Simulation summary

At the r2SCAN meta-GGA level, Gd6IrO12 (R-3, No. 148) (evaluated at temperature T = 300 K) shows a third-order force as a percentage of the second-order force for classical thermal displacements of 14, a percent of heat-carrying phonon scattering due to four-phonon processes of 6 and a wave-like tunneling share of κ_L in percent of 8.
According to r2SCAN meta-GGA, Zr2Al4C5 (R-3m, No. 166) (evaluated at temperature T = 300 K) has a third-order force as a percentage of the second-order force for classical thermal displacements of 13, a percent of heat-carrying phonon scattering due to four-phonon processes of 3 and a wave-like tunneling share of κ_L in percent of 1.
According to r²SCAN+U, spinel CdFe2O4 (Fd-3m, No. 227) (evaluated at temperature T = 300 K) has a third-order force as a percentage of the second-order force for classical thermal displacements of 17, a percent of heat-carrying phonon scattering due to four-phonon processes of 5 and a wave-like tunneling share of κ_L in percent of 6.
At the r²SCAN+rVV10 level, ordered Sr0.5Ca0.5Se (R-3m, No. 166) (evaluated at temperature T = 300 K) shows a third-order force as a percentage of the second-order force for classical thermal displacements of 18, a percent of heat-carrying phonon scattering due to four-phonon processes of 13 and a wave-like tunneling share of κ_L in percent of 1.